A manganese substitutional on gallium adjacent to a fluorine substitutional on nitrogen in wurtzite GaN (charge -1, spin 5/2, about C1 symmetry, nucleus: Ga with 3 N at 2.00 to 2.06 Å, 3.08 Å from the atom with the most spin) was studied in DFT-HSE06 (remark: the isotropic part lacks core polarization), where its smallest-magnitude principal value of the ⁶⁹Ga hyperfine tensor equals -7.58 MHz, its middle principal value of A(⁶⁹Ga) by magnitude equals -9.11 MHz and its principal value of A(⁶⁹Ga) with the greatest magnitude equals -9.78 MHz.